Crystal	Symmetry	System	Method	Result
(100)-oriented LaPtPdAl$_2$ surface	P4/nmm	4.4 Å thick film	HSE12s	vacuum work function 2.94 eV
PtPd$_2$Ni$_5$Ge$_8$	Pm	Li$_\text{Pd}$ (next to 6 Ge, 2 Ni and 2 Pt), substitution level 1/4	r2SCAN+SOC	mean density of states in a window of roughly ±0.4 eV centred on E$_F$ 0.318 states/eV per atom